Relaxed structures from a DFT study of interstitial Au in Ga3AlAs4 (P-43m)

They can include metastable forms and reference structures, such as a clean host or a free molecule. Learned potentials proposed many of the starting structures, and made any amorphous part.

A periodic cell (Al12As48AuGa36, charge +1), relaxed in r2SCAN:
97
Lattice="5.6712 11.3425 5.6712 5.6712 5.6712 -11.3425 -5.6712 11.3425 -5.6712" pbc="T T T"
As 1.378 18.411 -15.585
Ga 0.006 14.189 -14.18
Ga 2.831 17.016 -14.177
As 1.419 15.604 -12.761
As 4.247 24.136 -12.763
As 4.25 18.42 -12.749
Al 0.034 11.377 -11.357
Ga 2.845 14.184 -11.361
Al -0.003 17.019 -11.36
Ga 2.831 19.859 -11.369
Ga 2.849 8.518 -11.345
Al 5.67 11.345 -11.341
As 1.415 18.444 -9.952
As 4.225 21.333 -9.982
As 4.248 9.945 -9.924
As 1.435 12.78 -9.933
As -1.444 15.632 -9.949
As 4.292 15.564 -9.936
Ga 5.768 19.995 -8.666
Ga -0.069 14.159 -8.577
Ga 2.857 16.992 -8.611
Ga 2.835 22.763 -8.553
Ga 2.851 5.68 -8.496
Ga 0.033 8.477 -8.483
Ga 5.663 8.518 -8.507
Ga -2.854 11.384 -8.487
Ga 2.837 11.351 -8.498
Ga 8.498 11.351 -8.494
Ga 5.693 14.162 -8.483
Ga 8.504 17.036 -8.498
Ga 0.014 19.829 -8.486
As 4.482 18.469 -7.231
As 4.255 7.109 -7.084
As 1.423 9.933 -7.082
As 7.073 9.939 -7.089
As -1.418 12.771 -7.072
As 4.266 12.752 -7.075
As 1.382 15.527 -7.1
As 7.105 15.603 -7.09
As 7.115 21.299 -7.1
As 1.417 21.357 -7.138
As 4.261 24.116 -7.091
Au 2.206 17.925 -6.154
Ga 3.114 20.178 -5.865
Al 0.006 5.676 -5.665
Ga -2.831 8.513 -5.666
Ga 2.84 8.511 -5.658
Al 0.005 11.343 -5.665
Al 5.668 11.328 -5.654
Ga -2.899 14.135 -5.667
Ga 2.843 14.153 -5.659
Ga 8.508 14.187 -5.668
Al 5.718 17.016 -5.662
Al 11.319 17.013 -5.658
Al -0.16 16.899 -5.609
As 1.409 7.102 -4.257
As -1.423 9.942 -4.257
As 7.066 12.797 -4.286
As 4.233 15.631 -4.268
As 7.112 18.44 -4.255
As 4.261 9.916 -4.229
As 1.417 12.755 -4.245
As -1.515 15.495 -4.205
As 9.915 15.597 -4.249
As 4.329 21.343 -4.182
As 1.138 18.236 -3.978
Ga 5.674 14.208 -2.852
Ga -0.004 2.848 -2.834
Ga -2.812 5.701 -2.846
Ga 2.817 5.683 -2.832
Ga 0.003 8.523 -2.842
Ga 2.843 11.344 -2.828
Ga 0.002 14.156 -2.813
Ga 2.831 16.968 -2.754
Ga -0.071 19.986 -2.797
As 1.409 4.26 -1.417
As -1.399 7.104 -1.422
As 4.246 7.076 -1.397
As 1.417 9.937 -1.422
As 4.27 12.781 -1.442
As 1.415 15.553 -1.369
As 7.086 15.616 -1.426
As 4.256 18.435 -1.406
As 1.424 21.304 -1.398
Ga 2.819 8.504 -0.005
Al 0.007 11.346 -0.003
Al 5.676 11.385 -0.001
Ga 2.872 14.162 0.006
Ga 8.502 14.187 -0.015
Al 0.012 17.047 -0.027
As 1.415 7.088 1.415
As 4.224 9.976 1.378
As 1.446 12.76 1.387
As 7.09 12.785 1.413
As 4.259 15.607 1.415
As 1.416 18.446 1.412
As 4.258 12.77 4.254

A periodic cell (Al12As48AuGa36, charge +1), relaxed in r2SCAN with forces of up to 0.12 eV/Å left:
97
Lattice="5.6712 11.3425 5.6712 5.6712 5.6712 -11.3425 -5.6712 11.3425 -5.6712" pbc="T T T"
Ga 2.854 17.056 -14.158
Ga 2.787 11.309 -14.014
Ga -0.075 14.327 -14.033
As 4.239 24.111 -12.765
As 4.262 12.769 -12.725
As 1.454 15.657 -12.708
As 4.27 18.46 -12.737
Al 5.676 5.686 -11.318
Ga 2.857 8.506 -11.326
Al 0.007 11.369 -11.338
Al 5.682 11.355 -11.308
Ga -2.835 14.184 -11.317
Ga 2.845 14.188 -11.31
Al 0.004 17.042 -11.308
Al 5.664 16.998 -11.348
Ga 2.825 19.855 -11.333
Al 5.629 22.694 -11.337
As 4.256 9.938 -9.917
As 1.42 12.771 -9.919
As 7.094 12.781 -9.914
As -1.415 15.609 -9.921
As 4.257 15.609 -9.908
As 7.072 18.417 -9.932
As 1.416 18.453 -9.906
As 4.236 21.273 -9.923
As 6.87 24.196 -9.843
Ga 2.841 5.705 -8.51
Ga 5.674 8.511 -8.502
Ga 0.111 8.652 -8.547
Ga 8.502 11.344 -8.505
Ga -2.811 11.373 -8.517
Ga 2.863 11.374 -8.502
Ga 0 14.185 -8.503
Ga 5.684 14.195 -8.492
Ga 2.833 17.02 -8.497
Ga 5.645 19.83 -8.529
Ga 2.836 22.701 -8.504
As 4.266 7.096 -7.081
As 7.087 9.928 -7.093
As -1.41 12.773 -7.076
As 4.273 12.776 -7.082
As 1.416 15.6 -7.093
As 7.1 15.621 -7.078
As 4.251 18.437 -7.081
As 9.93 18.427 -7.067
As 7.041 21.215 -7.056
As 1.425 21.294 -7.078
As 4.244 24.118 -7.062
As 1.466 9.982 -7.049
Al 0.125 5.611 -5.728
Ga 2.861 8.508 -5.659
Ga -2.917 8.7 -5.694
Al 5.678 11.34 -5.675
Al 0.011 11.377 -5.654
Ga 2.837 14.178 -5.68
Ga 8.507 14.186 -5.666
Al -0.003 17.011 -5.68
Al 5.671 17.025 -5.668
Ga 2.836 19.856 -5.673
Ga -2.807 14.185 -5.639
As 1.432 7.083 -4.268
As 4.263 9.937 -4.252
As 7.09 12.761 -4.267
As 4.257 15.592 -4.275
As 9.916 15.628 -4.253
As 1.402 18.441 -4.279
As 7.083 18.456 -4.252
As 4.255 21.297 -4.266
As -1.416 9.969 -4.245
As -4.245 12.773 -4.248
As 1.424 12.787 -4.24
As -1.4 15.611 -4.235
Ga -0.01 8.489 -2.856
Ga 5.662 14.16 -2.857
Ga 2.836 17.017 -2.891
Ga -0.028 19.831 -2.861
Ga 2.862 5.689 -2.828
Ga 5.678 8.528 -2.822
Ga 2.833 11.337 -2.842
Ga 0.021 14.203 -2.808
Ga 0.112 2.792 -2.704
As 4.35 18.459 -1.592
As 7.136 15.553 -1.474
As 1.363 21.325 -1.491
As 1.461 4.296 -1.37
As 4.265 7.109 -1.409
As 1.403 9.921 -1.438
As 4.256 12.748 -1.429
As 1.449 15.639 -1.388
Ga 2.827 8.515 -0.007
Al 5.667 11.346 0.007
Ga 2.834 14.133 -0.002
Au 3.439 17.697 0.636
As 4.242 9.937 1.411
As 7.084 12.77 1.421
As 4.337 15.444 1.448
Ga 2.837 11.351 2.836

A periodic cell (Al6As24AuGa18, charge -1), relaxed in r2SCAN with forces of up to 0.15 eV/Å left:
49
Lattice="-5.6712 -5.6712 5.6712 -5.6712 5.6712 5.6712 -5.6712 0 -11.3425" pbc="T T T"
As -7.017 -1.362 -9.901
Ga -8.482 -0.017 -8.498
As -7.052 1.415 -7.135
Ga -8.472 -2.844 -5.729
Al -5.634 -0.013 -5.742
Ga -8.474 2.817 -5.723
As -9.88 -4.269 -4.318
As -7.102 -1.374 -4.334
As -9.902 1.407 -4.299
Ga -11.307 -2.858 -2.899
Ga -14.094 -0.053 -2.857
Ga -8.522 -0.024 -2.877
Ga -2.77 -0.036 -2.924
Ga -5.69 2.705 -2.905
Ga -11.3 2.826 -2.868
As -9.923 -1.44 -1.467
As -4.171 -1.426 -1.503
As -12.707 1.398 -1.452
As -7.104 1.352 -1.454
As -9.881 4.231 -1.469
Ga -8.477 -2.917 -0.14
Al -5.577 -0.003 -0.103
Al -11.296 -0.004 -0.024
Ga -8.441 2.845 -0.036
As -6.791 -1.688 1.094
As -9.878 -4.297 1.34
As -9.872 1.437 1.325
As -6.994 4.292 1.317
As -12.711 -1.466 1.357
As -4.228 1.364 1.424
Au -8.463 -0.917 2.614
Ga -14.163 -0.07 2.731
Ga -11.356 2.86 2.717
Ga -5.573 -2.904 2.793
Ga -5.646 2.851 2.775
Ga -9.49 1.044 3.834
As -12.776 1.361 4.101
As -7.041 -4.292 4.188
As -4.233 -1.429 4.233
As -7.005 1.463 4.231
As -10.031 -1.682 4.335
Al -5.655 0.005 5.627
Al -11.243 0.092 5.562
Ga -8.459 -2.95 5.67
Ga -8.396 2.879 5.706
As -7.045 -1.454 7.028
As -9.805 1.375 7.105
As -9.881 -1.433 9.88
Al -11.296 -0.007 11.29

A periodic cell (Al12As48AuGa36, charge -1), relaxed in r2SCAN:
97
Lattice="5.6712 11.3425 5.6712 5.6712 5.6712 -11.3425 -5.6712 11.3425 -5.6712" pbc="T T T"
Ga 2.829 11.333 -14.157
Ga -0.018 14.17 -14.128
Ga 2.802 17.005 -14.141
As 4.191 24.133 -12.789
As 1.395 15.593 -12.731
As 4.214 18.383 -12.729
Ga 2.837 14.162 -11.341
Al -0.002 17.02 -11.325
Al 5.671 16.985 -11.332
Ga 2.862 19.866 -11.319
As 4.263 9.888 -9.961
As 4.309 21.315 -9.962
As 1.412 12.748 -9.933
As -1.421 15.593 -9.928
As 4.249 15.579 -9.918
As 1.425 18.438 -9.923
As 7.072 18.392 -9.894
As 7.105 24.147 -9.853
Ga 2.845 11.295 -8.557
Ga 5.668 8.481 -8.509
Ga -2.847 11.345 -8.5
Ga 8.488 11.328 -8.512
Ga 0.004 14.175 -8.506
Ga 5.687 14.156 -8.518
Ga 2.837 17.007 -8.5
Ga 0.006 19.841 -8.499
Ga 5.662 19.859 -8.531
Ga 2.875 22.637 -8.518
As 4.274 12.679 -7.162
As 4.246 7.071 -7.091
As 1.425 9.923 -7.11
As 7.09 9.896 -7.096
As -1.409 12.754 -7.088
As 1.427 15.584 -7.085
As 7.122 15.594 -7.132
As 4.254 18.448 -7.102
As 1.433 21.266 -7.104
As 7.083 21.251 -7.085
As 4.235 24.087 -7.072
Ga 2.88 14.103 -5.755
Al 5.738 17.047 -5.756
Ga 2.825 8.494 -5.68
Al 0.022 11.338 -5.679
Al 5.679 11.309 -5.682
Ga -2.831 14.166 -5.668
Ga 8.47 14.163 -5.67
Ga 8.506 19.813 -5.687
Ga 2.833 19.852 -5.673
Al 5.668 22.673 -5.671
Ga -2.775 8.566 -5.587
Al 0.013 16.997 -5.647
As 4.512 15.395 -4.533
As 1.411 7.073 -4.258
As 4.25 9.908 -4.259
As -4.259 12.744 -4.258
As 1.441 12.748 -4.286
As 7.129 12.686 -4.257
As 9.92 15.575 -4.256
As 7.085 18.429 -4.253
As 1.404 18.459 -4.3
As 4.247 21.276 -4.253
As -1.384 9.993 -4.194
As -1.416 15.576 -4.242
Au 2.826 16.109 -3.007
Ga -0.053 14.069 -2.851
Ga 5.726 14.119 -2.876
Ga -0.056 19.886 -2.891
Ga 2.84 5.67 -2.834
Ga 0.011 8.501 -2.831
Ga 2.846 11.339 -2.841
Ga 8.502 16.989 -2.843
Ga 5.665 19.852 -2.836
Ga 1.824 18.062 -1.797
As 1.422 4.243 -1.426
As -1.407 7.081 -1.415
As 4.269 7.066 -1.416
As 1.428 9.921 -1.422
As 4.276 12.759 -1.439
As 7.068 15.59 -1.429
As 4.295 18.483 -1.38
As 1.416 21.27 -1.415
As 1.26 15.36 -1.283
Al 0.062 17.136 -0.058
Al 0.007 5.654 -0.012
Ga 2.848 8.494 -0.018
Al 5.692 11.344 -0.035
Ga 2.842 14.09 0.038
Ga 8.493 14.178 -0.005
Al 5.647 17.008 -0.005
Al -0.003 22.668 -0.001
As 1.422 7.078 1.388
As 4.239 9.968 1.358
As 7.08 12.761 1.409
As 4.232 15.587 1.413
Ga 2.852 11.322 2.815
Ga 5.666 14.173 2.828
As 4.261 12.741 4.241

A periodic cell (Al6As24AuGa18, atomic moments summing to 0.6 μB), relaxed in r2SCAN:
49
Lattice="-5.6712 -5.6712 5.6712 -5.6712 5.6712 5.6712 -5.6712 0 -11.3425" pbc="T T T"
Ga -8.62 0.128 -8.381
As -7.074 1.451 -7.061
Ga -8.516 -2.836 -5.677
Al -5.67 -0.001 -5.668
Al -11.338 0.056 -5.673
Al -11.345 5.647 -5.666
Au -11.363 2.831 -5.619
Ga -8.484 2.854 -5.649
As -9.926 -4.261 -4.264
As -7.047 -1.462 -4.265
As -4.265 1.413 -4.251
As -9.784 1.303 -4.135
Ga -11.337 -2.839 -2.856
Ga -2.841 0.019 -2.842
Ga -5.695 2.82 -2.839
Ga -11.315 2.863 -2.826
Ga -8.392 -0.138 -2.722
As -9.931 -1.465 -1.389
As -4.25 -1.398 -1.439
As -7.064 1.403 -1.382
As -12.741 1.452 -1.434
As -9.905 4.281 -1.415
Ga -8.5 -2.881 -0.005
Al -11.351 -0.002 -0.028
Al -5.649 -0.005 0.015
Ga -8.503 2.839 -0.008
As -7.067 -1.465 1.381
As -12.751 -1.392 1.427
As -9.93 1.397 1.372
As -4.266 1.457 1.416
As -7.108 4.284 1.404
As -1.543 -1.279 1.537
Ga -8.591 -0.127 2.724
Ga -5.663 -2.847 2.842
Ga -14.169 0.014 2.828
Ga -11.305 2.812 2.825
Ga -5.695 2.861 2.808
As -7.199 1.321 4.125
As -12.741 1.408 4.237
As -7.075 -4.268 4.254
As -9.951 -1.455 4.253
As -4.288 -1.411 4.284
Ga -8.515 2.864 5.648
Ga -8.485 -2.837 5.658
Al -11.337 -0.003 5.659
As -7.057 -1.41 7.054
As -9.925 1.442 7.053
Ga -8.418 0.095 8.401
As -9.825 -1.319 9.821

A periodic cell (Al6As24AuGa18, charge +2, net moment 1 μB), relaxed in HSE06 with forces of up to 0.17 eV/Å left:
49
Lattice="-5.6712 -5.6712 5.6712 -5.6712 5.6712 5.6712 -5.6712 0 -11.3425" pbc="T T T"
As -7.094 1.377 -7.098
Ga -8.397 -2.629 -5.83
Al -5.665 0.035 -5.651
Ga -8.519 2.781 -5.699
Al -11.357 0.002 -5.649
As -10.242 -4.105 -4.346
As -9.899 1.384 -4.261
As -7.037 -1.408 -4.24
Ga -2.834 -0.045 -2.853
Ga -11.237 2.898 -2.922
Ga -8.461 0.01 -2.847
Ga -11.422 -2.717 -2.704
Ga -5.517 2.765 -2.69
As -12.676 1.413 -1.521
As -15.579 -1.423 -1.411
As -9.828 -1.433 -1.42
As -4.242 -1.434 -1.418
As -7.068 1.401 -1.4
As -9.941 4.211 -1.343
Ga -8.47 -2.852 0.042
Al -11.204 -0.018 -0.021
Al -5.647 -0.023 0.003
Ga -8.456 2.796 0.047
Au -13.709 0.658 0.782
As -9.897 -4.267 1.419
As -12.625 -1.588 1.382
As -7.057 -1.424 1.424
As -9.879 1.389 1.444
As -4.247 1.406 1.409
As -7.058 4.235 1.43
Ga -5.684 -2.879 2.817
Ga -8.453 -0.017 2.849
Ga -2.832 -0.006 2.793
Ga -11.296 2.812 2.832
Ga -5.647 2.815 2.842
Ga -13.946 -0.248 3.126
As -7.125 -4.267 4.211
As -4.315 -1.389 4.209
As -9.861 -1.388 4.307
As -12.684 1.427 4.314
As -7.063 1.41 4.261
Ga -8.506 2.802 5.65
Al -5.763 5.623 5.593
Ga -8.486 -2.866 5.682
Al -11.303 -0.018 5.723
As -7.101 -1.417 7.089
As -9.907 1.418 7.094
As -7.103 4.225 7.08
Ga -8.525 -0.009 8.485

A periodic cell (Al6As24AuGa18, charge +1), relaxed in HSE06:
49
Lattice="-5.6712 -5.6712 5.6712 -5.6712 5.6712 5.6712 -5.6712 0 -11.3425" pbc="T T T"
As -7.082 1.385 -7.098
Ga -8.557 -2.683 -5.724
Al -11.345 -0.002 -5.663
Al -5.665 0.014 -5.653
Ga -8.493 2.785 -5.684
As -7.067 -1.41 -4.254
As -9.908 1.393 -4.259
As -10.116 -4.214 -4.191
As -4.227 1.4 -4.244
Ga -11.26 2.914 -2.912
Ga -8.46 0.017 -2.847
Ga -2.826 -0.038 -2.839
Ga -11.403 -2.735 -2.735
Ga -5.546 2.785 -2.717
As -12.664 1.41 -1.567
As -9.812 -1.455 -1.438
As -15.56 -1.414 -1.4
As -4.249 -1.442 -1.424
As -7.054 1.395 -1.395
As -9.933 4.192 -1.333
Ga -8.46 -2.862 0.04
Al -11.18 -0.066 -0.05
Al -5.646 -0.031 0.01
Ga -8.452 2.789 0.044
Au -13.497 0.683 0.728
As -12.65 -1.591 1.425
As -7.069 -1.423 1.429
As -9.887 1.385 1.435
As -4.245 1.411 1.41
As -7.061 4.234 1.431
Ga -5.682 -2.869 2.82
Ga -2.818 0 2.796
Ga -11.331 2.806 2.827
Ga -8.463 -0.009 2.852
Ga -5.637 2.831 2.851
Ga -14.237 -0.028 3.03
As -7.092 -4.276 4.233
As -4.293 -1.382 4.19
As -9.861 -1.405 4.299
As -12.722 1.403 4.295
As -7.061 1.416 4.261
Al -5.698 5.657 5.649
Ga -8.474 -2.871 5.68
Al -11.32 -0.027 5.695
Ga -8.507 2.806 5.656
As -7.087 -1.422 7.079
As -9.925 1.412 7.081
As -7.098 4.24 7.058
Ga -8.513 -0.01 8.469

A periodic cell (Al6As24AuGa18, net moment 1 μB), relaxed in HSE06:
49
Lattice="-5.6712 -5.6712 5.6712 -5.6712 5.6712 5.6712 -5.6712 0 -11.3425" pbc="T T T"
Ga -8.49 -0.008 -8.519
As -7.09 1.407 -7.081
Ga -8.507 -2.789 -5.674
Al -5.664 0.005 -5.667
Ga -8.503 2.816 -5.674
As -9.919 1.408 -4.265
As -4.203 1.372 -4.252
As -10.014 -4.12 -4.154
As -7.078 -1.399 -4.245
Ga -11.263 2.95 -2.942
Ga -5.658 -2.819 -2.836
Ga -8.516 -0.007 -2.832
Ga -2.789 -0.028 -2.83
Ga -11.428 -2.707 -2.724
Ga -5.56 2.683 -2.714
As -12.677 1.534 -1.516
As -7.064 -4.229 -1.41
As -9.928 -1.374 -1.363
As -4.239 -1.42 -1.429
As -7.103 1.367 -1.377
As -9.91 4.291 -1.43
Ga -8.506 -2.835 0.007
Al -16.966 0.027 -0.026
Au -14.183 -0.043 0.022
Al -11.384 0.02 0.026
Al -5.667 -0.043 -0.002
Ga -8.533 2.828 -0.023
As -7.096 -1.42 1.421
As -1.405 -1.378 1.359
As -9.944 1.428 1.42
As -4.232 1.369 1.372
As -7.098 4.227 1.376
As -12.635 -1.544 1.541
Ga -5.768 2.689 2.713
Ga -5.68 -2.819 2.83
Ga -14.144 0.026 2.846
Ga -8.546 -0.024 2.822
As -4.363 4.138 4.127
As -7.065 -4.245 4.244
As -4.258 -1.397 4.237
As -7.13 1.373 4.246
As -9.906 -1.441 4.289
Ga -8.475 -2.844 5.686
Al -11.341 -0.006 5.668
Al -5.671 0.006 5.662
Ga -8.501 2.837 5.656
As -7.1 -1.378 7.093
As -9.947 1.446 7.072
Ga -8.538 0.027 8.484

A periodic cell (Al6As24AuGa18, charge -1), relaxed in HSE06:
49
Lattice="-5.6712 -5.6712 5.6712 -5.6712 5.6712 5.6712 -5.6712 0 -11.3425" pbc="T T T"
As -7.108 1.409 -7.109
Ga -8.573 -2.831 -5.713
Al -5.668 0.011 -5.69
Ga -8.468 2.865 -5.689
As -9.83 1.338 -4.393
As -9.952 -4.258 -4.278
As -7.079 -1.46 -4.329
Au -11.842 2.607 -3.455
Ga -11.365 -2.876 -2.858
Ga -8.464 -0.066 -2.865
Ga -2.877 0.065 -2.819
Ga -5.696 2.856 -2.826
Ga -10.215 1.815 -1.731
As -4.344 -1.373 -1.484
As -7.088 -4.239 -1.449
As -9.945 -1.461 -1.447
As -12.912 1.373 -1.424
As -7.111 1.453 -1.405
As -9.873 4.324 -1.385
Ga -8.536 -2.861 -0.03
Al -11.329 0.047 -0.049
Al -5.693 0.041 -0.011
Ga -8.44 2.953 0.106
As -1.634 -1.183 1.212
As -9.966 -4.223 1.42
As -12.735 -1.39 1.404
As -7.134 -1.386 1.361
As -9.905 1.431 1.439
As -4.316 1.489 1.41
As -7.047 4.356 1.502
Ga -5.706 -2.789 2.759
Ga -14.174 0.014 2.812
Ga -8.513 0.008 2.847
Ga -2.924 0.057 2.821
Ga -11.361 2.832 2.79
Ga -5.71 2.863 2.87
As -7.107 -4.165 4.207
As -4.315 -1.404 4.213
As -9.952 -1.393 4.254
As -7.132 1.442 4.266
As -4.294 4.245 4.275
Al -5.71 -5.606 5.603
Ga -8.595 2.912 5.599
Ga -8.527 -2.797 5.669
Al -11.353 0.039 5.66
Al -5.71 0 5.651
As -7.106 -1.407 7.097
As -9.945 1.453 7.051
Ga -8.592 -0.029 8.486

A periodic cell (Al6As24AuGa18, charge +3), relaxed in HSE06:
49
Lattice="-5.6712 -5.6712 5.6712 -5.6712 5.6712 5.6712 -5.6712 0 -11.3425" pbc="T T T"
As -7.089 1.394 -7.091
As -9.89 4.22 -7.119
Ga -8.44 -2.722 -5.878
Al -5.609 0.049 -5.7
Ga -8.516 2.793 -5.683
Al -11.376 0.029 -5.634
As -10.249 -4.002 -4.535
As -7.073 -1.335 -4.254
As -9.915 1.409 -4.259
As -12.756 4.244 -4.251
Au -8.08 -3.722 -3.431
Ga -11.337 2.799 -2.877
Ga -11.461 -2.73 -2.806
Ga -8.525 0.028 -2.806
Ga -2.77 0.002 -2.847
Ga -5.619 2.762 -2.824
As -12.757 1.392 -1.466
As -9.939 -1.399 -1.411
As -4.199 -1.326 -1.38
As -7.077 1.413 -1.417
As -9.963 4.161 -1.345
As -6.925 -4.105 -1.237
Al -11.347 0.027 0.011
Al -5.679 0.025 0.012
Ga -8.466 2.775 0.042
Ga -8.54 -2.763 0.072
As -9.875 -4.278 1.426
As -12.674 -1.517 1.375
As -7.087 -1.369 1.433
As -9.902 1.387 1.434
As -4.243 1.42 1.422
As -7.075 4.223 1.43
Ga -5.695 -2.824 2.808
Ga -2.808 0.02 2.791
Ga -5.656 2.81 2.836
Ga -8.486 0.01 2.867
Ga -11.162 2.882 2.861
Ga -13.996 -0.397 3.018
As -7.076 -4.222 4.239
As -9.885 -1.455 4.221
As -4.329 -1.334 4.208
As -7.08 1.43 4.254
Ga -8.503 2.833 5.649
Al -5.714 5.554 5.564
Ga -8.506 -2.849 5.665
Al -11.279 -0.138 5.687
As -9.958 1.463 7.048
As -7.158 -1.366 7.072
Ga -8.573 0.028 8.476

A periodic cell (Al6As24AuGa18, charge +2, net moment 1 μB), relaxed in DD-RSH-CAM with forces of up to 0.13 eV/Å left:
49
Lattice="-5.6712 -5.6712 5.6712 -5.6712 5.6712 5.6712 -5.6712 0 -11.3425" pbc="T T T"
As -7.094 1.374 -7.094
Ga -8.404 -2.632 -5.833
Ga -8.516 2.783 -5.695
Al -11.359 0.004 -5.647
Al -5.669 0.037 -5.647
As -10.24 -4.105 -4.342
As -9.9 1.381 -4.264
As -7.037 -1.41 -4.244
Ga -2.835 -0.047 -2.854
Ga -11.237 2.9 -2.926
Ga -8.459 0.009 -2.849
Ga -11.421 -2.719 -2.701
Ga -5.517 2.763 -2.687
As -12.665 1.417 -1.521
As -15.579 -1.418 -1.405
As -9.824 -1.433 -1.42
As -4.245 -1.43 -1.415
As -7.067 1.398 -1.395
As -9.952 4.215 -1.338
Ga -8.468 -2.853 0.041
Al -11.201 -0.022 -0.027
Al -5.648 -0.023 0.003
Ga -8.459 2.797 0.045
Au -13.707 0.652 0.776
As -9.899 -4.268 1.417
As -12.613 -1.588 1.384
As -7.055 -1.421 1.421
As -9.885 1.386 1.44
As -4.251 1.404 1.406
As -7.054 4.237 1.426
Ga -5.685 -2.88 2.816
Ga -8.454 -0.016 2.848
Ga -2.834 -0.006 2.793
Ga -11.296 2.812 2.832
Ga -5.645 2.817 2.843
Ga -13.95 -0.253 3.125
As -7.123 -4.27 4.214
As -4.324 -1.383 4.21
As -9.863 -1.383 4.311
As -12.684 1.424 4.312
As -7.059 1.408 4.262
Ga -8.506 2.802 5.649
Al -5.76 5.626 5.596
Ga -8.486 -2.865 5.683
Al -11.304 -0.015 5.722
As -7.098 -1.415 7.088
As -9.908 1.416 7.093
As -7.102 4.229 7.075
Ga -8.521 -0.006 8.489

A periodic cell (Al6As24AuGa18, charge +1), relaxed in DD-RSH-CAM:
49
Lattice="-5.6712 -5.6712 5.6712 -5.6712 5.6712 5.6712 -5.6712 0 -11.3425" pbc="T T T"
As -7.081 1.382 -7.095
Ga -8.563 -2.682 -5.733
Al -11.348 0 -5.662
Al -5.668 0.014 -5.651
Ga -8.489 2.787 -5.679
As -7.067 -1.414 -4.26
As -9.91 1.391 -4.262
As -10.113 -4.212 -4.189
As -4.231 1.397 -4.246
Ga -8.457 0.017 -2.851
Ga -11.259 2.917 -2.916
Ga -2.827 -0.039 -2.84
Ga -11.404 -2.735 -2.734
Ga -5.544 2.783 -2.712
As -12.655 1.416 -1.565
As -9.807 -1.456 -1.44
As -15.559 -1.409 -1.393
As -4.252 -1.44 -1.422
As -7.053 1.39 -1.391
As -9.941 4.189 -1.322
Al -11.179 -0.071 -0.055
Ga -8.458 -2.866 0.039
Al -5.646 -0.031 0.01
Ga -8.452 2.787 0.046
Au -13.495 0.683 0.727
As -12.641 -1.588 1.431
As -7.067 -1.42 1.426
As -9.895 1.38 1.431
As -4.249 1.411 1.407
As -7.057 4.236 1.43
Ga -5.683 -2.869 2.819
Ga -2.818 0.001 2.794
Ga -11.332 2.807 2.826
Ga -8.464 -0.008 2.851
Ga -5.635 2.834 2.854
Ga -14.242 -0.038 3.031
As -7.09 -4.28 4.235
As -4.302 -1.372 4.187
As -9.862 -1.4 4.303
As -12.721 1.396 4.292
As -7.059 1.416 4.262
Ga -8.474 -2.872 5.68
Al -11.322 -0.027 5.695
Ga -8.508 2.806 5.655
Al -5.694 5.661 5.652
As -7.086 -1.419 7.077
As -9.928 1.409 7.08
As -7.096 4.245 7.052
Ga -8.51 -0.006 8.472

A periodic cell (Al6As24AuGa18, net moment 1 μB), relaxed in DD-RSH-CAM:
49
Lattice="-5.6712 -5.6712 5.6712 -5.6712 5.6712 5.6712 -5.6712 0 -11.3425" pbc="T T T"
Ga -8.49 -0.009 -8.518
As -7.087 1.402 -7.08
Ga -8.506 -2.788 -5.674
Al -5.665 0.005 -5.666
Ga -8.502 2.813 -5.675
As -9.922 1.403 -4.267
As -4.205 1.369 -4.255
As -10.019 -4.123 -4.156
As -7.076 -1.397 -4.247
Ga -11.261 2.953 -2.943
Ga -5.657 -2.819 -2.835
Ga -8.516 -0.008 -2.833
Ga -2.789 -0.028 -2.83
Ga -11.429 -2.705 -2.723
Ga -5.559 2.68 -2.713
As -12.671 1.531 -1.514
As -7.061 -4.231 -1.407
As -9.928 -1.373 -1.36
As -4.241 -1.418 -1.426
As -7.102 1.365 -1.374
As -9.912 4.295 -1.425
Ga -8.505 -2.836 0.008
Al -16.972 0.028 -0.026
Au -14.183 -0.042 0.021
Al -11.378 0.021 0.026
Al -5.667 -0.042 -0.002
Ga -8.532 2.829 -0.023
As -7.094 -1.417 1.418
As -1.405 -1.377 1.356
As -9.944 1.428 1.419
As -4.233 1.367 1.369
As -7.094 4.23 1.375
As -12.631 -1.542 1.538
Ga -5.769 2.686 2.712
Ga -5.68 -2.819 2.829
Ga -14.144 0.026 2.848
Ga -8.546 -0.024 2.821
As -4.367 4.14 4.13
As -7.064 -4.245 4.246
As -4.261 -1.395 4.239
As -7.129 1.37 4.25
As -9.91 -1.438 4.29
Ga -8.476 -2.843 5.685
Al -11.34 -0.005 5.668
Al -5.67 0.005 5.661
Ga -8.502 2.836 5.655
As -7.098 -1.374 7.088
As -9.95 1.444 7.069
Ga -8.539 0.027 8.482

A periodic cell (Al6As24AuGa18, charge -1), relaxed in DD-RSH-CAM:
49
Lattice="-5.6712 -5.6712 5.6712 -5.6712 5.6712 5.6712 -5.6712 0 -11.3425" pbc="T T T"
As -7.107 1.408 -7.104
Ga -8.571 -2.83 -5.714
Al -5.669 0.013 -5.691
Ga -8.469 2.865 -5.685
As -9.829 1.33 -4.391
As -9.954 -4.259 -4.281
As -7.072 -1.462 -4.334
As -4.298 1.445 -4.253
Au -11.849 2.609 -3.463
Ga -11.365 -2.877 -2.857
Ga -8.459 -0.072 -2.866
Ga -2.877 0.066 -2.817
Ga -5.696 2.852 -2.822
Ga -10.216 1.811 -1.735
As -4.35 -1.371 -1.484
As -9.948 -1.458 -1.446
As -12.901 1.371 -1.416
As -7.116 1.451 -1.401
As -9.888 4.321 -1.391
Ga -8.537 -2.863 -0.031
Al -11.332 0.039 -0.042
Al -5.693 0.043 -0.012
Ga -8.441 2.959 0.104
As -1.632 -1.169 1.209
As -12.733 -1.393 1.409
As -7.133 -1.382 1.355
As -9.905 1.428 1.429
As -4.319 1.488 1.407
As -7.043 4.362 1.502
Ga -5.705 -2.787 2.754
Ga -14.178 0.012 2.811
Ga -8.513 0.007 2.847
Ga -2.925 0.06 2.824
Ga -11.36 2.826 2.789
Ga -5.711 2.864 2.872
As -7.104 -4.163 4.206
As -4.317 -1.404 4.214
As -12.759 1.426 4.224
As -9.955 -1.391 4.258
As -7.131 1.439 4.271
As -4.294 4.249 4.28
Al -5.708 -5.601 5.599
Ga -8.594 2.918 5.598
Ga -8.526 -2.797 5.67
Al -11.351 0.041 5.661
Al -5.708 -0.002 5.65
As -9.941 1.452 7.049
As -7.101 -1.404 7.096
Ga -8.588 -0.028 8.488
